Simulation summary

## NiSn₃N (Cmcm, orthorhombic)
r2SCAN results
mean atomic volume: 17.3 Å^3/atom

## CaTaIr (P4/nmm)
SOGGA11 results
formation energy: -0.58 eV/atom

## Bi₂Te₂Se (Cm, monoclinic)
r2SCAN+D3(BJ) results
highest Γ-point phonon frequency of the simulation cell: 158.2 cm^-1
ΔE_mix vs. R-3m Bi₂Te₃ and R-3m Bi₂Se₃: 10.97 meV per atom

## ReHfB₂ (Amm2, orthorhombic)
PBEsol results
formation energy: -0.61 eV/atom